First-principles data

NiY₈Te₄Se₃ (R3̄m, No. 166) by r2SCAN+rVV10 => Im ε_inter at ħω = 0.5 eV 43, Im ε_inter at ħω = 0.75 eV 29, Im ε_inter at ħω = 1 eV 18, Im ε_inter at ħω = 1.25 eV 10, Im ε_inter at ħω = 1.5 eV 7.9, Im ε_inter at ħω = 2 eV 5.4